PBE0@PBE gives Cd₂SeTe(112̄0) in No. 156 (4.4 Å slab) a VBM depth below vacuum of 6.59 eV. PBE predicts that L12 NiPt₃ in No. 221 (remark: doubtful: the average over energy may be far from the value at the Fermi level itself, and can even change the other way) has a density of states N(E) averaged over approximately EF ± 0.4 eV of 1.486 states/eV per atom. LDA predicts that the (001) surface of PtCu2 in I4/mmm (14.7 Å film) (remark: doubtful: it includes the strain energy of another functional's geometry) has a surface energy of 2.12 J/m^2. PBE predicts that HfZrO₄ in No. 14 has a cell volume per atom of 12.8 Å³ per atom. PBE gives Mo₃B₂(100) in No. 127 (9.0 Å slab) an average nearest-neighbour interatomic distance of 2.122 Å, a distance between the top and bottom atomic planes of the slab of 7.709 Å and a shortest interatomic distance of 1.789 Å. PBEsol gives ZrTi₃N₄(110) in No. 123 (10.8 Å slab) an average nearest-neighbour interatomic distance of 2.071 Å, a distance between the top and bottom atomic planes of the slab of 8.967 Å and a shortest interatomic distance of 1.984 Å. PBEsol predicts that the neutral Li interstitial (Liᵢ) in pyrite-type PtP₂ (supercell of 24 atoms) has a displacement d_max of the most displaced host atom of 0.306 Å. MEAM (force field) gives the (100) surface of MnFe5 in P2/m (4.8 Å film) a surface energy of 2.29 J/m^2. PBE predicts that Nb substituting for Ta (8-fold site) in hexagonal Ta5Si3 in P63/mcm (1 in 20) (remark: doubtful: it includes the strain energy of another functional's geometry) has a substitutional energy of -0.12 eV. PBE gives Ni₂GeSi(100) in No. 4 (13.8 Å slab) a density of states N(E) averaged over approximately EF ± 0.2 eV of 0.408 states/eV per atom. r²SCAN gives the (010) surface of HfTi3N4 in C2/m (6.1 Å film) (remark: doubtful: it includes the strain energy of another functional's geometry) a surface energy of 3.02 J/m^2. PBEsol gives SnGe(101̄0) in No. 164 (7.4 Å thick hydrogen-passivated film) a density of states N(E) averaged over approximately EF ± 0.2 eV of 0.059 states/eV per atom and a surface energy γ relative to the bulk crystal and gas-phase H₂ of 0.254 J/m^2. HSE06@PBE gives LiF a computed band-gap energy of 11.45 eV. Experiment gives it a band gap of 13.7 eV (single crystal, direct). PBEsol+D3(BJ) predicts that BaBiO₂Cl(100) in No. 63 (8.7 Å slab) has an EA of 2.94 eV. r²SCAN predicts that a neutral missing Li atom (v_Li) (3-fold site) in Li₂NbBiO₆ in No. 146 (supercell of 40 atoms) has a total spin moment per cell of 1 μB and a maximum spin magnetic moment on a single atom of 0.188 μB. r²SCAN predicts that a neutral B interstitial in Ni2In3 in P-3m1 (30-atom cell, In-rich) has a ΔEf of 2.63 eV. PET-OMat-S (machine-learned potential) predicts that the neutral H interstitial (Hᵢ) in MnSe₂ in No. 205 (Se-rich limit, 24-atom supercell) (remark: not the ground state) has a ΔEf of 0.79 eV. LAK gives MnCoPt₃Ni₃ in No. 99 a density of states N(E) averaged over approximately EF ± 0.4 eV of 0.552 states/eV per atom, a spin polarisation near the Fermi level of -43.08 % and a maximum spin magnetic moment on a single atom of 3.941 μB. RPBE gives Hg replacing Sb (Hg_Sb) in ScGeSbTe₄ in No. 160 (substitution level 1/4) (remark: doubtful: it includes the strain energy of another functional's geometry) a substitutional energy of 0.18 eV. PBE predicts that the (11-20) surface of ZnGeN2 in R3m (4.8 Å film) has an EA of 5.08 eV. LDA predicts that Nb6PbSi in Pm-3 has a cell volume per atom of 17.2 Å³ per atom. PBE gives a neutral N vacancy (next to 1 Ga and 3 In) in In3Ga2Al3N8 in P3m1 (48-atom cell, from the pure elements) a ΔEf of 1.19 eV. PBE predicts that the neutral H interstitial (Hᵢ) in GeSi₅C₆ in No. 156 (relative to the pure elements, supercell of 48 atoms) has a ΔEf of 2.61 eV. PET-OMAD-S (machine-learned potential) predicts that Ag₂InN₂I in No. 119 has a cell volume per atom of 17.1 Å³ per atom. LDA predicts that a neutral Sn antisite on the Bi site (Sn_Bi) in SnBiSbTe₄ in No. 160 (supercell of 28 atoms) has a computed gap between the highest occupied and lowest unoccupied levels of 0.000 eV. PBE gives a neutral Se antisite on the Te site (Se_Te) in Ag₄SeTe in No. 7 (relative to the pure elements, supercell of 24 atoms) (remark: doubtful: it includes the strain energy of another functional's geometry) a ΔEf of -0.17 eV. PBE gives Sn substituting for Al in GaAlNAs in R3m (1 in 7) a density of states N(E) averaged over approximately EF ± 0.4 eV of 0.101 states/eV per atom. PBEsol gives ZrSiC₂(112̄0) in No. 156 (5.0 Å slab) an average nearest-neighbour interatomic distance of 1.948 Å, a distance between the top and bottom atomic planes of the slab of 3.710 Å and a shortest interatomic distance of 1.793 Å. r²SCAN+rVV10 gives ZnHgTe₂ in No. 160 a cell volume per atom of 31.3 Å³ per atom. SCAN gives Sb replacing S (Sb_S) (site 1 of 3) in Pb₄SnS₃Te₂ in No. 42 (substitution level 1/9) a computed gap between the highest occupied and lowest unoccupied levels of 0.000 eV. LDA predicts that the (110) surface of B2 CoAl in Pm-3m (5.9 Å film) has an average nearest-neighbour interatomic distance of 2.388 Å, a distance between the top and bottom atomic planes of the slab of 4.120 Å and a shortest interatomic distance of 2.352 Å. PBEsol gives the (10-10) surface of MgScPtSi in P63mc (7.5 Å film) an average nearest-neighbour interatomic distance of 2.567 Å, a distance between the top and bottom atomic planes of the slab of 6.355 Å and a shortest interatomic distance of 2.347 Å.